First-principles data

Calculations on 21R-CSi [R3m] (+3.6% uniaxial strain along [1-100], other dimensions held) with PET-OMAD-S+D3(BJ) (machine-learned potential) yield an energy relative to the unstrained cell of 18.96 meV/atom and a uniaxial stress, positive in tension of 16.19 GPa.
With rigid-ion Morse (force field), we obtain for 2H-CuAlO2 [P63/mmc] (+1% biaxial strain in the (11-20) plane) an energy relative to the unstrained cell of 3.189 meV/atom and a mean in-plane stress, positive in tension of 5.087 GPa.
With PBEsol, we obtain for CdPb2S2Se [Cm] (+3% biaxial strain in the (001) plane, other dimensions held) an energy relative to the unstrained cell of 13.83 meV/atom and a mean in-plane stress, positive in tension of 2.541 GPa.
Calculations on AuCuLiPSe4 [I-4] (+1.5% uniaxial strain along [001]) with PBEsol yield an energy relative to the unstrained cell of 0.418 meV/atom and a uniaxial stress, positive in tension of 0.422 GPa.
With r²SCAN, we obtain for rutile HfO2 [P42/mnm] (-2% biaxial strain in the (001) plane) an energy relative to the unstrained cell of 13.03 meV/atom and a mean in-plane stress, positive in tension of -8.370 GPa.
Calculations on Ba2Cd3Ge4Mg [C222] (+1% biaxial strain in the (001) plane) with PBEsol yield an energy relative to the unstrained cell of 1.438 meV/atom and a mean in-plane stress, positive in tension of 0.840 GPa.
With WC, we obtain for Ca2SSe [R-3m] (+1.5% biaxial strain in the (0001) plane) an energy relative to the unstrained cell of 3.131 meV/atom and a mean in-plane stress, positive in tension of 1.516 GPa.
Calculations on stannite Cu2ZnGeSe4 [I-42m] (+2% biaxial strain in the (001) plane) with LDA yield an energy relative to the unstrained cell of 4.024 meV/atom and a mean in-plane stress, positive in tension of 1.558 GPa.
With r²SCAN+rVV10, we obtain for Cu3Au-type NiPt3 (+2.25% shear strain between [110] and [001]) (remark: doubtful: the cells may be in different spin or electronic states, so their differences needn't come from the stated change) an energy relative to the unstrained cell of 2.721 meV/atom.
Calculations on TeZn (+1.5% shear strain between [001] and [110]) with PBEsol yield an energy relative to the unstrained cell of 0.623 meV/atom and a shear stress of 0.484 GPa.
Calculations on MgPd3Sc2 [P4/mmm] (+3.6% uniaxial strain along [110]) with mBEEF yield an energy relative to the unstrained cell of 8.845 meV/atom and a uniaxial stress, positive in tension of 4.608 GPa.
Calculations on AlInLi2S3Se [P1] (-1.6% biaxial strain in the (001) plane) with PET-MAD-S 1.6 (machine-learned potential) yield an energy relative to the unstrained cell of 1.642 meV/atom and a mean in-plane stress, positive in tension of -0.761 GPa.
Calculations on CaO2 [Cmcm] (+1.5% biaxial strain in the (001) plane) with PET-OMat-S (machine-learned potential) yield an energy relative to the unstrained cell of 2.587 meV/atom and a mean in-plane stress, positive in tension of 1.815 GPa.
Calculations on O5Sb2 [Fdd2] (-2% biaxial strain in the (001) plane) with PBEsol yield an energy relative to the unstrained cell of 3.242 meV/atom and a mean in-plane stress, positive in tension of -1.768 GPa.
Calculations on Cd4HgSeTe4 [R3m] (+0.75% biaxial strain in the (0001) plane) with Stillinger-Weber (force field) yield an energy relative to the unstrained cell of 0.973 meV/atom and a mean in-plane stress, positive in tension of 0.630 GPa.
With r²SCAN+rVV10, we obtain for HfSiO4 [I41/amd] (+0.5% uniaxial strain along [001]) an energy relative to the unstrained cell of 0.338 meV/atom and a uniaxial stress, positive in tension of 2.019 GPa.